First-principles data

r2SCAN run on La4NS3Cl3 (space group P63mc) finished: conduction-band Fröhlich electron–phonon coupling constant = 4.96, conduction-band polaron binding energy = 203 meV, Fröhlich polaron coupling constant for holes = 3.24, E_b (hole polaron) = 128 meV, effective longitudinal optical phonon frequency = 38 meV
HSE06+SOC run on ordered In0.5Al0.5S (space group C2/c), negative charge carriers (e⁻) finished: maximum PF/τ at room temperature = 3.2 ×10¹⁰ W/(m K² s), maximum PF/τ at 600 K = 9.6 ×10¹⁰ W/(m K² s), maximum PF/τ at 900 K = 19 ×10¹⁰ W/(m K² s)
r2SCAN+U run on MnZnSi2O6 (space group C2/c), at 300 K finished: κ_ph ∥ a = 3.7 W/m·K, b-direction phonon thermal conductivity k_ph = 3.6 W/m·K, LTC along the c-axis = 7.2 W/m·K
r2SCAN run on GaHo3O6 (space group Cmc21), at 600 K finished: 50% quantile of the κ_L-weighted phonon frequency distribution for a 100 nm grain size = 60 cm⁻¹, 90% quantile of the κ_L-weighted phonon frequency distribution for a 100 nm grain size = 193 cm⁻¹
r2SCAN run on BeZn3Te4 (space group P-43m), Te 3d core electrons, reference: NiTe2, in space group 164 finished: core-level binding energy referenced to the VBM = 572.38 eV, shift in binding energy = -0.24 eV, core-level shift in the initial-state approximation = -1.31 eV, final-state relaxation component of ΔBE = 1.07 eV
r2SCAN run on HgCuAgSiSe4 (space group I-4) finished: 298 K rms displacement ⟨u_c²⟩^(1/2) of silicon atoms = 0.104 Å, rms displacement of Si perpendicular to c at 298 K = 0.097 Å, 298 K rms displacement ⟨u_c²⟩^(1/2) of selenium atoms = 0.124 Å, rms displacement of Se perpendicular to c at 298 K = 0.119 Å
r2SCAN run on monoclinic Mo2ZrO8 (space group C2/c) finished: Zr root mean square displacement (1D RMSD) at 0 K = 0.033 Å, Mo root mean square displacement (1D RMSD) at 0 K = 0.035 Å, O root mean square displacement (1D RMSD) at 0 K = 0.061 Å
r2SCAN+U run on CoMoO3(SeO3)·H2O (space group P-1) finished: high-frequency edge of the phonon DOS = 3479 cm⁻¹, highest long-wavelength LO phonon frequency ω_LO = 3479 cm⁻¹, average phonon frequency ⟨ω⟩ = 595 cm⁻¹, Debye temperature from the mean lattice vibrational frequency = 1142 K, largest phonon band gap = 1740 cm⁻¹, zero-point energy = 110.7 meV per atom